Task: estimate the DFT-r2SCAN result for an O atom (bonded to 1 In and 2 Ga; 3.84 Å from the defect) at interstitial H (charge +1; as a hydroxyl; nearest metals Zn at 2.6 Å, Ga at 2.6 Å, Zn at 2.7 Å, In at 2.8 Å and In at 3.2 Å) in InGaZnO4 (amorphous, quench rate = 3 K/ps) (remark: not checked against measurements; a learned potential made the glass; includes a lasting rearrangement of the glass; without the cell's charged background, about 0.2 eV higher per unit of positive charge; with the core hole its sign may differ).
Answer: O 1s binding energy shift in the initial-state approximation, relative to the O mean in the pristine film 0.24 eV and O 1s binding energy shift in the initial-state approximation, relative to the same atom without the defect -0.01 eV

Task: estimate the HSE06-D3(BJ)//r2SCAN+rVV10 result for the reaction Ga (adatom) + Si (top layer) → Ga (top layer) + Si (adatom) (an adatom's exchange into the top layer) on 2×1-reconstructed clean Si(001) surface at −3.0% biaxial in-plane strain (surface cell area 2.22 nm²) (remark: not checked against measurements; a bare dimer is flat rather than buckled in some state; a structure isn't fully relaxed).
Answer: ΔE‡ 1.24 eV and reverse activation energy 0.50 eV

Task: estimate the ωB97X-D3(BJ) result for gaseous SeCl3⁻ (singlet, anion of: selenium trichloride).
Answer: harmonic wavenumber of normal mode 1 of 6 in order of increasing frequency 107 1/cm, harmonic wavenumber of normal mode 2 of 6 in order of increasing frequency 132 1/cm, harmonic wavenumber of normal mode 3 of 6 in order of increasing frequency 162 1/cm, harmonic wavenumber of normal mode 4 of 6 in order of increasing frequency 214 1/cm, harmonic wavenumber of normal mode 5 of 6 in order of increasing frequency 262 1/cm and harmonic wavenumber of normal mode 6 of 6 in order of increasing frequency 418 1/cm

Q: What does transition-state theory on HSE06-D3(BJ)//r2SCAN+rVV10 with a CCSD(T) cluster correction give for the etch step (*Si)GeH3 + H2O(g) → *SiH + GeH3(OH)(g) (H2O breaking the last Ge-Si back bond) on Si(111) surface with each topmost Si atom bonded to one H atom (1.15 nm² supercell) (remark: r2SCAN+rVV10 missed its lab check on barriers)?
A: The log₁₀ of the barrier-crossing rate (s⁻¹ per free site) from the gas phase at 25 °C and 1 Torr is -31.2, the log₁₀ of the barrier-crossing rate (s⁻¹ per free site) from the gas phase at 250 °C and 1 Torr is -16.9, the log₁₀ of the barrier-crossing rate (s⁻¹ per free site) from the gas phase at 600 °C and 1 Torr is -9.2 and the log₁₀ of the surface reaction rate constant k (s⁻¹) from the adsorbed state at 25 °C is -24.9.

Q: What does DFT (LDA) give for polar o-phase (Pca21) Hf0.25Zr0.75O2 containing uncompensated O vacancies at a site concentration of 6.25% (no applied stress, one SQS realization with cell contents Zr24Hf8O60) (remark: not checked against measurements)?
A: The mean static dielectric constant at fixed strain is 24.4, the direction-averaged optical permittivity is 6.78, the ε_a at fixed strain (static, long axis) is 21.5, the κ along b (static, fixed strain) is 26.0 and the static k value along the polar c axis at fixed strain is 25.7.

Q: What does LAK on r2SCAN geometries give for an O atom (bonded to 3 In; 3.17 Å from the defect) at interstitial H (charge -1; as H on metal; nearest metals In at 1.9 Å, In at 2.1 Å, In at 3.6 Å, In at 3.7 Å and In at 3.8 Å) in amorphous In-Zn-O with In:Zn = 2:1 (remark: such values missed their lab check; a learned potential made the glass; usually not the lowest form at this charge)?
A: The C_Q(¹⁷O) is 4.75 MHz.

Q: What does transition-state theory on optB88-vdW//r2SCAN+rVV10 give for the reaction [C2H5S]* + Ru(tmm)(CO)3 → [C2H5S]Ru(tmm)(CO)2* + CO (Ru(tmm)(CO)3 = tricarbonyl(trimethylenemethane)ruthenium) at a full inhibitor layer of ethanethiol (bound by EtSH → C2H5S* + ½ H2; 6.1 per nm²) on clean Cu(111) (lateral cell area 1.48 nm², under 10 Pa of gas) (remark: not checked against measurements; an upper limit; from a constrained structure, not a true saddle; other bonds change too; the final products' energy is unknown; the true top may be higher; with estimated vibrations)?
A: The log10 of net reaction events per site per second at 150 °C, disregarding competing reactions is -24.0, the log10 of net reaction events per site per second at 250 °C, disregarding competing reactions is -19.4 and the log10 of net reaction events per site per second at 350 °C, disregarding competing reactions is -16.3.

Q: What does rev-vdW-DF2 give for the band of the rock of CH3 bonded to N (mixed with the antisymmetric deformation of CH3 bonded to N; the highest in wavenumber of 3 such; one mode per cell) at the reacting site after the step O-H* + SiMe2(NMe2)2 → O-SiMe2(NMe2)* + HNMe2 on hydroxylated α-Al2O3(0001) surface with 15.3 bridging OH groups per nm² (1.4 nm² supercell) (remark: not checked against measurements; the product may have lower forms)?
A: The IR band intensity per simulation cell (electric field along the surface normal) is 4.3 km/mol.

Task: estimate the DFT-PBEsol result for Fe (space group No. 229) (under [111] uniaxial tensile stress).
Answer: min. phonon freq. (15% tensile strain, small-supercell q-points, excl. Γ acoustic modes, imaginary if < 0) 4.03 THz and min. phonon freq. (22.5% tensile strain, small-supercell q-points, excl. Γ acoustic modes, imaginary if < 0) 3.20 THz

Task: estimate the optB88-vdW//rev-vdW-DF2 result for the reaction Ru(EtCp)2* → Ru(cyclo[C(CHCH3)CHCHCHCH])(EtCp)* + H* on Ru(10-11) (remark: this method puts whole depositions too far uphill).
Answer: ΔE_rxn (species adsorbed separately) -2.77 eV

Q: What does rev-vdW-DF2 give for the reaction Ti(C2H5)CpCl2* + H* → TiCpCl2* + C2H6* on Al-terminated γ-TiAl(110) (remark: this method puts whole depositions too far uphill)?
A: The ΔE_rxn (species adsorbed separately) is -0.76 eV.

Q: What does DFT-HSE06 give for oxygen vacancy near the a-HfO2/a-In3GaZn2O8 interface (2.9 Å into the amorphous In3GaZn2O8 from interface 1, total charge +2, reaction: H in the O vacancy + H on a nearby anion → the vacancy + H2) (remark: one path at one site in one model; not checked against measurements)?
A: The barrier for the forward reaction is 0.81 eV, the reverse activation energy is 0.50 eV and the reaction energy, ΔE is 0.32 eV.

Q: What does r2SCAN+rVV10 give for a C atom (bonded to 3 H and O) of intact adsorbed MeOH on bare (100) face of MgO (θ = 0.71 nm⁻²)?
A: The shortest C–H bond length is 1.09 Å, the largest bond length d(C–H) is 1.10 Å, the bond distance R(C–O) is 1.42 Å and the height relative to the topmost heavy atom of the surface before adsorption is 3.1 Å.

Q: What does ωB97M-V//ωB97X-D3(BJ) give for the reaction RuOCl4(g) + e⁻ → RuCl4⁻(g) + O(g) (remark: not checked against measurements; unsure, as CCSD(T) disagrees)?
A: The reaction threshold energy from thermochemistry at 0 K is -1.36 eV.

Task: estimate the transition-state theory on rev-vdW-DF2//r2SCAN+rVV10 result for the reaction Hf(NMe2)4 → Hf(NMe2)3* + NMe2* (Hf(NMe2)4 = tetrakis(dimethylamido)hafnium) at a full inhibitor layer of trichloro(propyl)silane (bound by Si(nPr)Cl3 → SiC3H7* + 3 Cl*; 1.3 per nm²) on clean W(110) (lateral cell area 1.48 nm², under 10 Pa of gas) (remark: not checked against measurements; from a constrained structure, not a true saddle; the inhibitors move aside, over an unknown barrier; the product can fall back, so it assumes a further step that takes 1 s; with estimated vibrations).
Answer: log10 of net reaction events per site per second at 150 °C, disregarding competing reactions 1.6, log10 of net reaction events per site per second at 250 °C, disregarding competing reactions -2.5 and log10 of net reaction events per site per second at 350 °C, disregarding competing reactions -5.2

Q: What does optB88-vdW//rev-vdW-DF2 give for N(CH3)2 adlayer on the Si-terminated Mo5Si3 (110) facet (1.01 nm² surface supercell) (remark: not checked against measurements; the surface itself rearranges; a forced packing, past saturation)?
A: The coverage-dependent average formation energy per adsorbate, θ = 8.0 nm⁻², relative to CH4, NH3 and H2 in the gas phase is 2.78 eV.

Task: estimate the ωB97X-D3(BJ) result for gaseous Ti(iPr)Cl3 (name: trichloro(isopropyl)titanium).
Answer: zero-point energy E_ZP 2.646 eV

Task: estimate the r2SCAN on r2SCAN+rVV10 geometries result for a C atom (in CH3O; bonded to 3 H and O) of reacted MeOH (split into CH3O (on Ta) and H (on Ta)) on clean Ta(110) (θ = 0.81 nm⁻²) (remark: other products may be lower).
Answer: Q_Bader of C (ground state) 0.40 e, Bader charge on core-ionised C, counting the hole's positive charge -0.67 e and adsorbate's uptake of Bader electrons in response to core ionisation (overstates the charge transfer) 0.44

Task: estimate the r2SCAN+rVV10 result for yttrium-doped Hf0.5Zr0.5O2, monoclinic P21/c polymorph, 12.5% cation-site substitution, 3.12% of O sites vacant as compensation (+2% biaxial strain relative to the polar phase's (111) plane, lowest-energy orientation for this phase, one Hf14Zr14Y4O62 SQS cell).
Answer: CN_eff(Y) 6.7, mean bond length around Y 2.280 Å, CN_eff(Hf) 6.5, mean bond length around Hf 2.116 Å, CN_eff(Zr) 6.5 and mean bond length around Zr 2.135 Å

Q: What does DFT (LDA) give for layered hexagonal (held flat) AlN with Sc on 25% of the cation sites, with the dopants filling adjacent basal planes in turn (stress-free, Al36Sc12N48 cell) (remark: not checked against measurements)?
A: The total energy difference with respect to the wurtzite phase is 84.8 meV per formula unit.

Q: What does DD-r2SCAN give for a pair made of boron incorporated on the silicon sublattice and boron incorporated on the silicon sublattice in alpha-quartz SiO2 (lowest-energy configuration for each charge state) (remark: the pair may not be bound; not checked against measurements)?
A: The lowest principal value of the force dipole tensor at defect charge q = -2, Fermi level at the top of the valence band (positive when it dilates the crystal) is -9.3 eV, the middle principal elastic dipole moment at charge -2, Fermi level at VBM (sign convention: positive expands the crystal) is -7.6 eV and the P_max(q = -2, E_F = E_VBM), largest eigenvalue of the elastic dipole tensor (positive = expansion) is -3.7 eV.

Task: estimate the DD-PBE0 result for oxygen vacancy in 1:3:6 amorphous In-Ga-Zn oxide (In:Ga:Zn cation ratio) (sample mean) (remark: a learned potential made the glass; not checked against measurements).
Answer: (+2/0) charge transition level below the conduction band minimum, between the most stable site of each charge state 0.49 eV

Task: estimate the DFT-r2SCAN result for an O atom (bonded to 1 In and 2 Ga; to 3 Ga without the defect; 3.03 Å from the defect) at interstitial H (charge +1; as a hydroxyl; nearest metals Ga at 2.4 Å, In at 2.7 Å, In at 2.8 Å, Ga at 3.1 Å and Ga at 3.3 Å) in amorphous In-Ga-O with In:Ga = 1:1 (remark: not checked against measurements; a learned potential made the glass; without the cell's charged background, about 0.2 eV higher per unit of positive charge; with the core hole its sign may differ).
Answer: O 1s binding energy shift in the initial-state approximation, relative to the O mean in the pristine film 0.36 eV and O 1s binding energy shift in the initial-state approximation, relative to the same atom without the defect 0.51 eV

Task: estimate the rev-vdW-DF2 result for Ti substituting for one Si atom at a depth of 2.1 Å in Sc-terminated ScSi(010) (axes c < a < b, Ti relaxes off the site) (remark: a host atom moved far off its site).
Answer: height of Ti relative to the top atomic plane of the clean surface -1.36 Å, deviation of the titanium atom from the regular lattice position 1.04 Å, shortest d(Ti–Si) 2.51 Å, shortest d(Ti–Sc) 2.76 Å, net Bader charge of Ti 0.01 e and maximum displacement of the host atoms 1.42 Å

Q: What does PBE0-D3(BJ)//ωB97X-D3(BJ) give for the gas-phase dissociative electron attachment e⁻ + Nb(NtBu)F2 → NbF2 + NtBu⁻ (remark: not checked against measurements)?
A: The reaction threshold energy from thermochemistry at 0 K is 4.83 eV.

Task: estimate the B2GP-PLYP-D3(BJ)//ωB97X-D3(BJ) result for the dissociative attachment process e + WCl3Br → Cl⁻ + WCl2Br in the gas phase (remark: not checked against measurements).
Answer: reaction threshold energy from thermochemistry at 0 K 0.44 eV

Task: estimate the r2SCAN+rVV10//rev-vdW-DF2 result for the H-transfer step from adsorbed AlHBr2 to the Mo(110) surface, AlHBr2* → AlBr2* + H* (remark: this method puts whole depositions too far uphill).
Answer: ΔE_rxn (species adsorbed separately) -0.06 eV

Task: estimate the r2SCAN+rVV10 result for the ligand transfer F* + SiCl2(CH3)2 → Cl* + SiFCl(CH3)2, which hands Cl to a top La atom (originally bonded to 9 F) on LaF3 (0001) surface (surface unit cell of 1.33 nm²) (remark: not checked against measurements; other bonds change too).
Answer: energy of the separated products relative to the separated reactants -0.57 eV, reaction energy from the separated reactants to the adsorbed products, before desorption -1.37 eV and desorption energy of the gaseous reaction product 0.80 eV

Task: estimate the transition-state theory on ωB97M(2)//PBE0-D3(BJ) result for the gas-phase reaction Sb(NEt2)3 → Sb(NHEt)(NEt2)2 + C2H4 (remark: not checked against measurements).
Answer: log10 k∞ (s⁻¹) at 200 °C -16.0, log10 k∞ (s⁻¹) at 300 °C -10.8 and log10 k∞ (s⁻¹) at 400 °C -7.2

Q: What does DFT-r2SCAN give for the coincidence interface of Rh(111) with Si-terminated 3C-SiC(111) (4:3 heterointerface supercell, azimuthal angle 30°, misfit strain of 0.7% and 0.7% accommodated in SiC) (remark: an idealized interface)?
A: The lowest formation energy of an interfacial Rh vacancy (against bulk Rh) is 1.44 eV and the lowest formation energy of an interfacial Rh interstitial (against bulk Rh) is 3.52 eV.

Q: What does PBE0-D3(BJ)/SMD//B3LYP-D4 give for the aqueous cleavage of the Ge-H bond of GeH2(SiH3)-H (a cluster model of SiGe) by HF (3 further explicit waters, etchant at 1 mol/L, direct path with no adduct) (remark: this method missed its lab check; the change with temperature is unreliable; ωB97M-V's barriers for Ge and SiGe are far above those from measured etch rates)?
A: The decadic logarithm of the Eyring–Polanyi rate per bond in s⁻¹ at 80 °C with etchant at 1 mol dm⁻³ is -9.4.

Task: estimate the B3LYP-D4/C-PCM result for the first intermediate in the aqueous cleavage of the Si-O bond of Si(OH)2F-OSi(OH)3 (a cluster model of SiO2) by HF with H3O⁺ (3 further explicit waters, etchant at 1 mol/L, its parts already together, associative path; at this point: adduct).
Answer: Si–O_LG distance (LG: leaving group) 1.660 Å